{"formula": "MgCd2Hg3S6", "sg": "Cm", "xc": "DFT (PBEsol)", "bulk elastic modulus [GPa]": 60}
{"formula": "Al2NP", "sg": "R3m", "xc": "PET-OMat-S+D3(BJ) (machine-learned potential)", "stiffness matrix element C44 [GPa]": 51.91, "Poisson's ratio (Hill)": 0.277, "Vickers hardness (empirical model) [GPa]": 9.181, "longitudinal sound velocity v_l (polycrystalline) [km/s]": 8.425, "v_t (polycrystal) [km/s]": 4.678, "elastic-constant Debye temperature T_D [K]": 632.1}
{"formula": "Sc3Hf2ZrFeTe2", "sg": "Amm2", "xc": "DFT (PBE)", "mean density of states in a window of roughly ±0.4 eV centred on E_F [states/eV per atom]": 0.977, "electron spin polarization in an energy window around E_F [%]": -2.57, "energy of mixing ΔE_mix (reference states: Sc3Zr3FeTe2 and Sc3Hf3FeTe2, both in space group Amm2) [meV per atom]": -15.31}
{"formula": "dibismuth tritelluride (Bi2Te3)", "sg": "R-3m", "xc": "PBE+D3(BJ)", "unit-cell edge length a [Å]": 4.386, "lattice parameter c [Å]": 30.25, "density ρ [g cm⁻³]": 7.918, "mean nearest-neighbor separation [Å]": 3.105, "average distance between Bi and its 6 nearest neighbours [Å]": 3.156, "experimental value": "a = 4.35, c = 30.3 Å (Sb2Te3 type), density 7.74 g/cm³ (hexagonal, 298 K)"}